Q: What does hybrid DFT (HSE06) give for MnCo$_7$ (Im$\bar{3}$m)?
A: The volume per atom is 12.0 Å3/atom.

Task: estimate the HISS result for HfPdAgAl (F-43m).
Answer: volume per atom 16.9 Å3/atom